Simulation summary

Crystal & System & Method & Remark & Surface stress f along the 5.11 Å cell axis (f > 0 for tension) [N/m] & in-plane surface stress normal to the 5.11 Å lattice vector (positive = tensile) [N/m] & Absolute off-diagonal component of the surface stress tensor, with one axis along the 5.11 Å cell edge [N/m] \\
\hline
free-standing Hf$_{0.5}$Zr$_{0.5}$O$_{2}$ slab (parent phase: monoclinic P21/c, orientation: (001), cation layers: 6) & Hf and Zr in alternate planes, with 2 × (O added as a peroxide) on each face per 27 Å² cell & r2SCAN+rVV10 & not checked against measurements & -0.95 & 2.62 & 2.41 \\